Within r2SCAN+rVV10, polar orthorhombic (Pca21) HfO2 with Ce on 18.8% of the cation sites (stress-free, one quasi-random Hf26Ce6O64 cell, single domain, axis 1 the long one and 3 along the polarization as counted from fluorite) (remark: not checked against measurements) is found to have a piezoelectric constant d33 of -2.8 pm/V, a piezoelectric constant d31 of -1.8 pm/V, a piezoelectric constant d32 of -1.8 pm/V, a piezoelectric constant d15 of -1.4 pm/V, a piezoelectric constant d24 of 7.6 pm/V and a piezoelectric constant d33,f of a clamped film (along c) of -4.03 pm/V.
Within r2SCAN+rVV10, the reaction HfCpCl3 → Hf(C5H5)Cl2* + Cl* (HfCpCl3 = trichloro(cyclopentadienyl)hafnium) at a full inhibitor layer of aniline (bound by aniline → C6H6N* + ½ H2; 5.4 per nm²), less one molecule per cell, on Cu(111) (clean surface) (1.48 nm² cell) is found to have a Bader charge of the reacting Cu atom at the transition state of 0.02 e, a Bader charge of the reacting Hf atom at the transition state of 2.30 e and a Bader charge of the reacting Cl atom at the transition state of -0.71 e.